Relaxed structures from a DFT study of these cases:
- C on O's site with added H near the interface of amorphous HfO2 on amorphous InGa3Zn2O8
- C on O's site near the interface of amorphous HfO2 on amorphous InGa3Zn2O8

They can include metastable forms and reference structures, such as a clean host or a free molecule. Learned potentials proposed many of the starting structures, and made any amorphous part.

A periodic cell (CGa30Hf40In10O159Zn20, charge +2), relaxed in r2SCAN:
260
Lattice="11 0 0 0 11 0 0 0 25.96" pbc="T T T"
O 8.204 1.485 0.014
O 6.22 8.412 0.015
Ga 0.836 4.904 0.123
O 0.631 1.355 0.443
Ga 1.795 9.463 0.58
O 4.207 0.037 0.728
Zn 4.695 1.932 0.746
O 4.469 5.816 0.776
O 10.261 5.933 0.934
O 0.319 8.332 0.909
O 3.4 8.531 0.95
In 9.802 2.437 1.118
O 7.718 9.962 1.283
O 1.787 5.662 1.596
Zn 7.301 0.84 1.65
O 7.172 5.861 1.672
Zn 7.029 8.039 1.788
In 9.778 9.814 1.805
Zn 5.651 4.67 2.001
O 3.206 2.199 2.103
O 1.312 10.482 2.052
Ga 1.492 1.364 2.172
Ga 0.472 6.898 2.236
Ga 4.436 9.915 2.218
O 6.112 2.688 2.255
O 0.633 3.135 2.337
O 8.958 7.79 2.387
O 9.324 0.88 2.53
Zn 2.545 4.014 2.495
Ga 8.856 5.754 2.519
In 3.439 6.867 2.473
O 9.062 3.818 2.682
O 5.824 0.133 2.937
O 5.2 8.173 2.864
O 1.682 7.963 3.127
O 4.205 4.881 3.326
Zn 4.705 1.868 3.394
Zn 7.61 2.967 3.611
O 10.595 5.928 3.571
Ga 10.907 4.118 3.734
Ga 1.479 9.717 3.815
O 3.446 10.165 3.831
O 10.387 9.655 3.93
O 1.165 0.935 4.102
O 8.164 6.053 4.329
Ga 6.838 10.608 4.363
O 1.892 4.224 4.519
In 9.144 7.929 4.529
In 10.086 0.751 4.595
O 7.177 8.85 4.583
Ga 5.496 7.931 4.699
O 3.309 6.861 4.76
O 7.987 0.959 4.993
O 3.907 1.799 5.123
O 10.396 2.942 5.078
O 6.578 3.594 5.06
Ga 3.527 5.098 5.083
In 1.85 2.393 5.501
Ga 7.161 5.236 5.586
Ga 3.988 10.746 5.567
O 5.757 6.41 5.693
O 1.575 9.314 5.679
O 5.805 10.976 5.868
Ga 2.726 7.959 6.089
O 4.489 8.73 6.145
Zn 5.086 2.954 6.171
O 9.577 8.057 6.535
O 10.403 0.22 6.653
Ga 7.174 0.91 6.713
Ga 10.257 3.602 6.809
O 3.921 4.411 6.758
Zn 10.987 9.344 6.816
O 10.49 5.399 6.944
O 2.044 1.003 7.112
C 2.762 10.974 7.111
O 1.055 3.365 7.33
O 7.945 5.118 7.268
Zn 5.497 7.409 7.354
O 6.245 2.237 7.538
Ga 9.146 6.59 7.589
O 2.062 7.202 7.61
O 9.086 2.454 7.66
Zn 1.181 5.436 7.843
O 7.924 10.818 8.034
O 7.322 7.555 8.136
Ga 9.644 0.725 8.222
In 7.605 3.576 8.71
O 0.484 9.572 8.709
Ga 4.103 4.602 8.756
O 4.504 6.596 8.791
Zn 1.655 2.429 8.882
Ga 7.684 9.178 8.877
Ga 2.267 10.163 8.868
O 3.669 2.787 9.054
Zn 5.333 1.706 9.178
O 10.095 6.791 9.23
Ga 2.769 7.239 9.393
O 5.891 4.544 9.503
O 2.373 5.317 9.507
O 3.477 8.991 9.62
O 1.861 0.633 9.898
O 9.768 0.916 10.043
Ga 10.77 8.473 10.008
O 7.032 2.034 10.134
In 6.23 6.569 10.102
O 9.013 9.194 10.167
O 6.389 8.904 10.261
O 4.635 0.495 10.414
O 8.788 4.091 10.47
O 1.349 7.627 10.62
O 1.107 3.005 10.679
Ga 9.489 5.797 10.698
Ga 4.776 9.732 10.768
Zn 0.386 0.262 11.042
Ga 8.164 0.875 11.017
In 3.178 1.874 11.13
O 8.025 6.797 11.122
Ga 1.797 4.681 11.325
Zn 7.256 3.451 11.635
O 3.512 3.92 11.612
O 10.943 5.195 11.658
Ga 7.91 8.73 11.681
O 5.032 6.633 11.818
O 0.099 9.458 11.85
In 10.279 3.018 12.017
O 7.59 10.584 12.179
O 8.315 2.004 12.513
Ga 4.65 4.998 12.489
Ga 1.134 7.909 12.499
O 4.668 9.349 12.498
O 10.989 1.151 12.743
O 2.1 6.194 12.824
O 2.862 0.84 12.893
O 6.185 4.113 12.964
Zn 5.721 7.883 13.233
O 1.252 3.567 13.286
O 10.576 7.267 13.376
O 7.614 8.146 13.371
Zn 10.385 10.306 13.444
Zn 3.451 10.114 13.666
O 9.682 4.092 13.8
Hf 0.252 5.386 13.852
O 2.106 8.534 14.038
Hf 7.384 0.722 14.097
Hf 1.551 1.785 14.083
O 4.265 5.17 14.345
Zn 8.932 7.342 14.546
O 5.706 1.97 14.702
Hf 3.151 6.84 14.722
O 8.931 10.608 14.697
Hf 5.721 3.964 15.029
O 4.907 7.845 14.978
O 0.559 10.771 15.015
O 8.425 2.053 15.337
O 6.098 10.55 15.26
O 1.649 5.562 15.369
O 2.997 2.345 15.472
O 3.274 10.499 15.541
O 7.327 4.99 15.575
O 10.063 5.862 15.593
O 0.349 2.178 15.71
Hf 9.121 3.997 15.81
Hf 9.932 0.8 16.078
Hf 4.575 0.924 16.106
O 7.932 7.804 16.153
Hf 1.532 9.409 16.169
Hf 6.155 8.805 16.416
O 2.665 7.622 16.598
O 10.96 8.045 16.674
O 5.377 3.952 17.021
Hf 1.804 2.955 17.116
O 10.937 4.069 17.069
Hf 0.653 6.142 17.06
O 10.155 10.338 17.467
O 5.938 1.203 17.585
O 5.464 7.165 17.567
O 8.426 4.24 17.729
Hf 9.121 8.458 17.721
Hf 6.841 5.597 17.781
O 3.481 1.844 17.869
O 9.507 1.796 17.854
O 4.927 9.707 17.891
O 7.491 9.679 17.854
O 2.132 10.04 17.904
O 2.16 4.784 18.009
Hf 3.667 8.064 18.421
O 1.037 1.747 18.535
O 8.227 6.823 18.684
Hf 5.253 2.829 18.774
Hf 10.039 3.618 18.905
O 10.739 5.742 18.91
O 1.643 7.497 18.991
Hf 10.059 0.388 19.223
Hf 6.387 10.922 19.164
Hf 2.66 0.48 19.302
O 6.089 4.739 19.421
O 10.117 8.428 19.53
O 3.818 6.42 19.636
O 6.891 2.09 19.783
Hf 1.762 5.598 19.904
O 4.611 0.927 19.978
O 3.259 9.405 20.083
O 8.33 10.793 20.071
O 0.76 10.776 20.177
O 0.72 3.876 20.331
O 8.868 4.516 20.302
O 9.863 2.047 20.433
O 4.162 3.437 20.41
Hf 9.438 6.507 20.441
Hf 0.954 8.76 20.482
O 6.098 9.744 20.877
O 2.354 1.568 21.136
Hf 4.718 5.326 21.14
Hf 7.559 3.274 21.249
O 0.378 6.796 21.275
O 8.023 7.697 21.315
Hf 0.552 2.259 21.514
O 2.642 5.614 21.736
Hf 8.038 9.652 21.764
Hf 4.358 9.055 21.853
O 10.196 9.48 21.916
Hf 4.203 2.004 21.966
O 6.605 4.922 21.98
O 5.248 7.183 21.988
O 2.259 8.464 22.136
O 6.206 2.158 22.517
O 9.097 5.76 22.526
O 4.242 10.974 22.545
O 8.699 2.788 22.886
O 4.204 3.967 22.873
Hf 7.179 6.705 22.929
Hf 1.609 6.798 23.047
O 0.514 3.456 23.122
O 0.394 0.948 23.253
O 7.025 8.769 23.41
O 8.573 10.802 23.458
Hf 10.588 10.176 23.698
Hf 9.695 4.336 23.777
O 0.342 8.263 23.989
O 4.211 8.928 24.025
O 3.184 1.737 24.063
Hf 7.136 2.253 24.377
O 3.053 6.366 24.418
O 0.255 5.83 24.479
O 5.731 6.001 24.472
Hf 3.915 10.863 24.562
Hf 1.275 2.159 24.684
Hf 4.105 4.524 24.719
O 6.067 0.369 24.794
O 8.363 6.859 24.758
O 8.014 4.053 24.922
O 1.916 10.384 24.977
Hf 7.436 9.897 25.081
O 5.46 3.109 25.398
Hf 10.147 7.416 25.361
Hf 4.563 7.487 25.387
O 9.528 9.478 25.43
O 10.653 3.523 25.517
O 2.311 3.847 25.488
Zn 7.214 5.576 25.749

A periodic cell (CGa30Hf40In10O159Zn20, charge +2), relaxed in r2SCAN:
260
Lattice="11 0 0 0 11 0 0 0 25.96" pbc="T T T"
O 6.226 8.424 0.01
Ga 0.825 4.877 0.126
O 0.605 1.303 0.375
Ga 1.809 9.386 0.544
Zn 4.675 1.883 0.721
O 4.482 5.776 0.72
O 4.192 10.985 0.683
O 10.253 5.884 0.919
O 0.377 8.226 0.881
O 3.423 8.486 0.973
In 9.785 2.413 1.082
O 7.718 9.962 1.294
Zn 7.297 0.851 1.643
O 1.794 5.613 1.59
O 7.17 5.855 1.663
Zn 7.069 8.008 1.746
In 9.802 9.815 1.78
Zn 5.664 4.617 1.955
O 1.235 10.411 1.978
Ga 1.458 1.305 2.107
O 3.189 2.11 2.061
O 6.173 2.64 2.225
Ga 0.501 6.85 2.237
Ga 4.433 9.855 2.167
O 0.604 3.082 2.274
O 8.996 7.784 2.34
Zn 2.52 3.923 2.445
O 9.297 0.872 2.522
Ga 8.884 5.723 2.467
In 3.449 6.784 2.523
O 9.05 3.806 2.596
O 5.782 0.108 2.902
O 5.224 8.106 2.872
O 1.708 7.917 3.144
O 4.168 4.835 3.213
Zn 4.731 1.865 3.381
Zn 7.679 2.931 3.599
O 10.601 5.881 3.554
Ga 10.932 4.051 3.734
O 3.42 10.142 3.745
Ga 1.458 9.689 3.776
O 10.402 9.627 3.923
O 1.111 0.855 4.001
O 8.174 6.086 4.274
Ga 6.817 10.583 4.307
O 1.74 4.039 4.515
In 9.221 7.904 4.496
In 10.063 0.737 4.589
Ga 5.677 7.816 4.644
O 7.245 8.85 4.601
O 3.176 6.528 4.806
O 3.976 2.654 4.911
O 7.972 0.868 5.002
O 10.183 2.93 5.018
Ga 3.471 4.725 5.023
O 6.781 3.524 5.132
In 1.929 2.168 5.496
Ga 3.988 10.29 5.538
Ga 7.291 5.194 5.56
O 1.659 9.218 5.639
O 5.845 6.328 5.654
O 5.703 10.999 5.759
Ga 2.647 7.71 6.027
O 4.477 8.53 6.033
Zn 5.228 3.1 6.267
C 2.804 0.465 6.533
O 9.708 7.952 6.513
O 10.44 0.161 6.641
Ga 7.111 0.847 6.681
Ga 10.312 3.45 6.791
Zn 0.085 9.313 6.8
O 3.991 4.506 6.867
O 10.542 5.235 7.099
O 0.971 2.861 7.294
O 7.972 5.116 7.286
Zn 5.521 7.21 7.319
O 6.228 2.161 7.574
O 9.037 2.389 7.64
Ga 9.183 6.542 7.585
O 2.512 0.377 7.736
O 2.013 7.295 7.692
O 7.901 10.764 7.988
O 7.35 7.517 8.125
Ga 9.629 0.684 8.185
Zn 0.97 5.684 8.204
In 7.62 3.546 8.702
O 0.473 9.626 8.734
Ga 4.069 4.608 8.768
O 4.518 6.624 8.833
Ga 7.674 9.149 8.855
Zn 1.626 2.428 8.977
Zn 5.287 1.73 9.206
O 3.622 2.804 9.159
O 10.207 6.773 9.232
Ga 2.172 10.193 9.175
Ga 2.838 7.309 9.412
O 5.894 4.542 9.481
O 3.563 9.085 9.512
O 2.356 5.386 9.585
O 9.714 0.892 10.021
Ga 10.772 8.508 10.039
In 6.252 6.55 10.11
O 9.011 9.171 10.141
O 1.818 0.652 10.166
O 7.001 2.061 10.154
O 6.402 8.904 10.26
O 4.644 0.533 10.489
O 8.796 4.095 10.475
O 1.438 7.795 10.637
O 1.054 3.075 10.72
Ga 9.498 5.796 10.702
Ga 4.822 9.768 10.777
Ga 8.129 0.896 11.019
Zn 0.241 0.305 11.136
O 8.053 6.813 11.095
In 3.206 1.912 11.23
Ga 1.794 4.712 11.401
Zn 7.239 3.469 11.636
O 3.506 3.954 11.671
O 10.941 5.274 11.695
Ga 7.92 8.746 11.673
O 5.047 6.652 11.816
O 0.028 9.463 11.88
In 10.258 3.057 12.056
O 7.577 10.592 12.178
O 8.298 2.019 12.517
Ga 4.663 5.035 12.516
Ga 1.137 7.95 12.534
O 4.611 9.328 12.482
O 10.944 1.19 12.829
O 2.092 6.235 12.839
O 2.888 0.883 12.987
O 6.196 4.146 12.98
Zn 5.719 7.91 13.239
O 1.24 3.609 13.31
O 10.586 7.322 13.435
O 7.615 8.143 13.353
Zn 10.362 10.287 13.507
Zn 3.472 10.135 13.705
O 9.665 4.132 13.815
Hf 0.234 5.43 13.887
Hf 7.373 0.748 14.113
Hf 1.533 1.822 14.119
O 2.108 8.57 14.06
O 4.269 5.207 14.365
Zn 8.92 7.369 14.567
O 5.7 1.997 14.705
Hf 3.148 6.872 14.743
O 8.899 10.618 14.728
Hf 5.718 3.989 15.048
O 4.902 7.883 14.981
O 0.544 10.782 15.04
O 8.418 2.076 15.343
O 6.079 10.571 15.26
O 1.642 5.596 15.384
O 2.986 2.387 15.501
O 7.32 5.016 15.595
O 10.05 5.883 15.619
O 3.268 10.522 15.578
O 0.345 2.188 15.746
Hf 9.113 4.019 15.834
Hf 9.917 0.816 16.097
Hf 4.563 0.959 16.116
O 7.923 7.836 16.159
Hf 1.522 9.428 16.197
Hf 6.144 8.831 16.437
O 2.666 7.645 16.613
O 10.956 8.061 16.691
O 5.369 3.952 17.03
Hf 1.799 2.971 17.149
O 10.934 4.088 17.082
Hf 0.653 6.163 17.088
O 10.15 10.351 17.479
O 5.926 1.205 17.591
O 5.457 7.17 17.564
O 8.416 4.248 17.741
Hf 9.115 8.472 17.735
Hf 6.834 5.611 17.799
O 9.498 1.809 17.863
O 3.473 1.854 17.887
O 4.925 9.704 17.921
O 7.488 9.698 17.864
O 2.114 10.054 17.929
O 2.16 4.802 18.02
Hf 3.665 8.064 18.441
O 1.026 1.756 18.56
O 8.222 6.835 18.688
Hf 5.251 2.833 18.788
Hf 10.035 3.63 18.919
O 10.731 5.751 18.92
O 1.638 7.5 18.997
Hf 10.06 0.398 19.235
Hf 6.389 10.933 19.187
Hf 2.664 0.486 19.321
O 6.082 4.745 19.429
O 10.117 8.439 19.537
O 3.817 6.427 19.656
O 6.896 2.091 19.779
Hf 1.762 5.606 19.924
O 4.617 0.93 19.985
O 3.252 9.41 20.092
O 8.337 10.8 20.087
O 0.756 10.792 20.2
O 0.719 3.88 20.327
O 8.861 4.526 20.306
O 9.849 2.06 20.438
O 4.165 3.436 20.423
Hf 9.44 6.513 20.453
Hf 0.951 8.77 20.499
O 6.109 9.747 20.891
O 2.363 1.577 21.137
Hf 4.722 5.321 21.162
Hf 7.563 3.271 21.253
O 0.382 6.794 21.277
O 8.028 7.703 21.316
Hf 0.552 2.251 21.502
O 2.643 5.603 21.748
Hf 8.058 9.653 21.78
Hf 4.364 9.046 21.853
O 10.217 9.475 21.926
Hf 4.204 2.007 21.985
O 6.613 4.916 21.986
O 5.263 7.182 21.984
O 2.259 8.457 22.141
O 6.21 2.146 22.508
O 9.102 5.762 22.525
O 4.237 10.966 22.531
O 8.695 2.784 22.886
O 4.215 3.966 22.889
Hf 7.187 6.709 22.935
O 0.504 3.453 23.1
Hf 1.61 6.789 23.058
O 0.413 0.936 23.23
O 7.057 8.771 23.426
O 8.607 10.792 23.473
Hf 10.62 10.165 23.717
Hf 9.69 4.331 23.777
O 0.324 8.234 23.977
O 4.228 8.907 24.011
O 3.178 1.718 24.057
Hf 7.127 2.24 24.373
O 3.056 6.366 24.418
O 0.259 5.808 24.477
O 5.745 6.001 24.451
Hf 3.9 10.836 24.542
Hf 1.266 2.165 24.658
Hf 4.104 4.524 24.747
O 6.057 0.36 24.773
O 8.362 6.831 24.763
O 8.02 4.023 24.941
O 1.907 10.306 24.938
Hf 7.454 9.925 25.096
O 5.455 3.089 25.405
Hf 10.148 7.389 25.365
Hf 4.583 7.471 25.388
O 10.654 3.498 25.49
O 2.309 3.831 25.482
O 9.56 9.468 25.463
Zn 7.207 5.551 25.742
O 8.213 1.413 25.923

A periodic cell (CGa30Hf40In10O159Zn20, charge +1, net moment 1 μB), relaxed in r2SCAN:
260
Lattice="11 0 0 0 11 0 0 0 25.96" pbc="T T T"
O 6.18 8.463 0.03
Ga 0.847 4.875 0.143
O 0.645 1.318 0.412
Ga 1.82 9.42 0.541
O 4.178 0.004 0.69
Zn 4.756 1.883 0.749
O 4.479 5.785 0.807
O 0.449 8.203 0.779
O 10.267 5.832 0.879
O 3.41 8.503 0.976
In 9.797 2.41 1.103
O 7.847 9.767 1.333
Zn 7.394 0.696 1.627
O 1.774 5.6 1.645
O 7.223 5.963 1.72
Zn 7.048 7.977 1.778
In 9.917 9.777 1.817
O 1.187 10.419 2
O 3.196 2.122 2.065
Zn 5.665 4.702 2.072
Ga 1.482 1.311 2.162
O 6.054 2.714 2.201
Ga 4.433 9.854 2.164
Ga 0.364 6.869 2.252
O 0.612 3.036 2.357
Zn 2.589 3.933 2.428
O 9.42 7.671 2.425
O 9.316 0.832 2.511
O 8.854 3.718 2.467
Ga 8.939 5.593 2.55
In 3.354 6.819 2.57
O 5.876 0.07 2.81
O 5.151 8.097 2.875
O 1.607 7.95 3.113
Zn 4.734 1.866 3.345
O 4.138 4.854 3.364
Zn 7.617 2.859 3.613
O 10.683 5.68 3.574
O 3.421 10.153 3.739
Ga 1.443 9.704 3.822
Ga 0.208 3.974 3.909
O 10.373 9.695 3.987
O 1.17 0.825 4.107
Ga 6.924 10.566 4.226
O 8.241 6.062 4.303
O 7.307 8.79 4.331
In 9.273 7.898 4.522
In 10.064 0.787 4.608
Ga 5.649 7.924 4.647
O 1.958 3.768 4.659
O 2.937 6.6 4.858
O 7.934 0.962 4.957
O 10.174 2.954 5.04
O 6.577 3.644 4.971
O 4.144 1.743 5.094
Ga 3.393 4.896 5.142
Ga 7.219 5.23 5.532
Ga 4.007 10.539 5.515
O 5.812 6.415 5.64
O 1.577 9.258 5.648
In 2.123 1.815 5.738
O 5.875 10.678 5.738
O 4.433 8.588 5.997
Ga 2.642 7.856 6.103
Zn 5.178 2.981 6.171
O 9.695 7.956 6.532
O 10.417 0.216 6.643
Ga 7.022 0.774 6.678
Ga 10.432 3.441 6.811
O 4.006 4.401 6.822
Zn 0.031 9.362 6.816
O 10.63 5.224 7.134
C 3.247 0.131 7.25
O 7.984 5.144 7.223
O 1.066 2.725 7.273
Zn 5.498 7.374 7.3
O 6.375 2.261 7.482
Ga 9.212 6.515 7.565
O 4.371 0.55 7.777
O 9.193 2.481 7.759
O 2.001 7.398 7.755
O 7.924 10.794 7.995
O 7.31 7.568 8.134
Ga 9.644 0.729 8.218
Zn 0.939 5.827 8.329
In 7.649 3.582 8.661
O 0.443 9.727 8.726
Ga 2.224 10.366 8.742
Ga 4.109 4.673 8.769
O 4.497 6.679 8.79
Ga 7.667 9.191 8.879
Zn 1.685 2.539 9.013
Zn 5.282 1.69 9.132
O 3.671 2.904 9.199
O 10.187 6.802 9.216
O 5.934 4.612 9.467
Ga 2.84 7.417 9.465
O 2.388 5.445 9.62
O 3.452 9.193 9.613
O 1.931 0.733 9.971
Ga 10.8 8.61 10.045
O 9.75 0.895 10.06
O 7.038 2.075 10.079
In 6.245 6.625 10.075
O 9.01 9.186 10.162
O 6.374 8.97 10.277
O 8.785 4.147 10.482
O 4.849 0.663 10.73
O 1.02 3.131 10.715
Ga 9.484 5.851 10.707
O 1.356 7.735 10.656
Ga 4.76 9.862 10.779
Ga 8.137 0.922 11.007
Zn 0.411 0.378 11.06
O 8.032 6.856 11.105
In 3.279 1.928 11.22
Ga 1.788 4.745 11.409
Zn 7.171 3.474 11.556
O 3.479 3.963 11.732
O 10.924 5.317 11.704
Ga 7.894 8.777 11.682
O 5.029 6.671 11.787
O 0.1 9.551 11.872
In 10.208 3.104 12.014
O 7.618 10.62 12.191
O 8.252 2.061 12.507
Ga 4.666 5.06 12.504
Ga 1.119 7.994 12.537
O 4.56 9.334 12.477
O 10.937 1.242 12.762
O 2.796 0.883 12.945
O 2.086 6.277 12.863
O 6.199 4.165 12.957
Zn 5.68 7.939 13.214
O 1.224 3.664 13.306
O 10.562 7.365 13.433
O 7.574 8.173 13.364
Zn 10.354 10.388 13.445
Zn 3.436 10.172 13.685
O 9.658 4.157 13.816
Hf 0.22 5.465 13.882
Hf 7.365 0.774 14.088
Hf 1.491 1.874 14.085
O 2.082 8.592 14.09
O 4.287 5.231 14.366
Zn 8.906 7.407 14.549
O 5.679 2.014 14.688
Hf 3.14 6.881 14.738
O 8.903 10.648 14.704
Hf 5.743 4.009 15.023
O 4.893 7.899 14.979
O 0.537 10.824 15.039
O 8.399 2.093 15.343
O 6.083 10.593 15.261
O 1.639 5.603 15.387
O 2.947 2.375 15.492
O 7.339 5.027 15.595
O 10.059 5.896 15.631
O 3.279 10.531 15.571
O 0.284 2.241 15.71
Hf 9.138 4.02 15.831
Hf 9.903 0.827 16.089
Hf 4.562 0.975 16.105
O 7.921 7.838 16.158
Hf 1.52 9.446 16.168
Hf 6.14 8.842 16.417
O 2.656 7.647 16.615
O 10.959 8.078 16.691
O 5.382 3.95 17.011
Hf 1.787 2.975 17.136
O 10.942 4.1 17.101
Hf 0.663 6.182 17.087
O 10.139 10.359 17.475
O 5.928 1.21 17.588
O 5.458 7.179 17.557
O 8.423 4.257 17.743
Hf 9.114 8.475 17.732
Hf 6.84 5.621 17.782
O 9.493 1.817 17.869
O 3.477 1.869 17.884
O 4.929 9.71 17.916
O 7.487 9.7 17.858
O 2.128 10.046 17.916
O 2.173 4.8 18.021
Hf 3.664 8.076 18.431
O 1.025 1.736 18.532
O 8.224 6.837 18.692
Hf 5.259 2.84 18.776
Hf 10.03 3.634 18.922
O 10.735 5.753 18.927
O 1.636 7.498 18.994
Hf 10.063 0.401 19.23
Hf 6.387 10.929 19.178
Hf 2.671 0.478 19.306
O 6.072 4.763 19.413
O 10.117 8.431 19.535
O 3.822 6.447 19.662
O 6.899 2.101 19.783
Hf 1.765 5.601 19.916
O 4.622 0.923 19.98
O 3.257 9.413 20.09
O 8.336 10.799 20.081
O 0.764 10.787 20.188
O 0.727 3.87 20.32
O 8.863 4.526 20.323
O 9.857 2.058 20.444
O 4.182 3.428 20.425
Hf 9.444 6.509 20.459
Hf 0.953 8.764 20.496
O 6.111 9.725 20.878
O 2.372 1.568 21.131
Hf 4.734 5.319 21.147
Hf 7.574 3.256 21.27
O 0.387 6.784 21.278
O 8.031 7.68 21.336
Hf 0.565 2.245 21.508
O 2.652 5.584 21.738
Hf 8.056 9.64 21.767
Hf 4.367 9.029 21.86
O 10.217 9.474 21.9
Hf 4.214 1.992 21.982
O 6.62 4.902 21.991
O 5.268 7.162 22.014
O 2.277 8.438 22.127
O 6.224 2.126 22.52
O 4.262 10.949 22.533
O 9.105 5.748 22.567
O 8.71 2.764 22.899
O 4.224 3.959 22.884
Hf 7.191 6.688 22.968
O 0.527 3.442 23.104
Hf 1.632 6.768 23.053
O 0.412 0.934 23.236
O 7.053 8.756 23.423
O 8.603 10.776 23.451
Hf 10.625 10.152 23.696
Hf 9.716 4.3 23.795
O 0.33 8.216 23.921
O 3.2 1.71 24.037
O 4.215 8.89 24.026
Hf 7.148 2.198 24.383
O 3.076 6.343 24.424
O 0.286 5.788 24.462
O 5.762 5.978 24.516
Hf 3.928 10.828 24.55
Hf 1.293 2.139 24.677
Hf 4.135 4.498 24.74
O 6.086 0.314 24.791
O 8.346 6.86 24.804
O 1.915 10.341 24.933
O 8.044 3.994 24.968
Hf 7.486 9.861 25.093
Hf 10.183 7.372 25.336
O 5.479 3.053 25.354
Hf 4.566 7.455 25.427
O 9.591 9.457 25.419
O 10.687 3.471 25.497
O 2.333 3.823 25.495
Zn 7.261 5.524 25.803
O 8.222 1.339 25.941
